formula	case	theory	remark	core-level Ga 2p binding-energy shift (relative to its element's mean in the defect-free film) [eV]
amorphous InGaZnO4 of low density (4.75 g/cm³)	Ga atom (neighbours O at 1.83, 1.85, 1.85 and 1.85 Å; nearest metal Zn at 2.89 Å), defect-free, quenched sample 2	HSE06 ΔSCF on r²SCAN geometries	not checked against measurements; a learned potential made the glass	-0.13